Computed values

Crystal  Symmetry  Case  Functional  Remark  Average electron effective mass [m_e]
lithium scandate (LiScO2)  No. 166  -  DFT (r2SCAN)  -  0.60
C24H14N2O2S2  No. 14  -  DFT (LDA)  doubtful  2.49
cesium auride (CsAu)  No. 221  at 2 GPa  rev-vdW-DF2  -  0.23
Ag5Te2Cl  C2/m  on the lattice of Ag5Se2Cl  mTASK  -  0.25
As2SSe2  No. 12  at 2 GPa  r2SCAN+D4  -  0.15
Pb5Ge3O8  No. 107  -  hybrid DFT (HSE06)  -  0.36
ThTlAuSe3  No. 63  -  DFT (PBEsol)  -  0.41
KBiCl6  No. 166  -  DFT (r2SCAN)  -  0.55
ordered Ge1.5Si1.5N4  No. 146  uniaxial ε_[0001] = +3%, ε_⊥ = 0  DFT (LDA)  -  0.37
KBe2BO3H2  R32  -  SCAN  -  0.73
orthorhombic MgSiN2  Pna21  at 2 GPa  DFT (PBEsol)  -  0.36
C2H5O3Re  P21/c  -  SCAN  doubtful  6.95
Cd2ZnSSe2  Cmc21  +2.4% uniaxial strain along [100], other dimensions held  DFT (r2SCAN)  -  0.12
C6Cl2N2S4  No. 14  -  GAM  -  1.61
Li4Sr4Bi3Sb  I4mm  +0.75% uniaxial strain along [100]  BLYP+D3(BJ)  doubtful  0.51
Mg2HfO4  No. 12  -  mTASK  -  1.01